DFT results

solid Yb(C11H21Si2)3 (C11H21Si2 has SMILES C[Si](C)(C)c1cc[c-]([Si](C)(C)C)c1), molecular crystal, space group P21/c, 4 formula units per primitive cell; rev-vdW-DF2; ⟨Yb–C⟩: 2.662 angstrom; shortest intermolecular C···H distance: 2.71 angstrom; smallest intermolecular H–H separation: 2.25 angstrom; smallest intermolecular C–C separation: 3.48 angstrom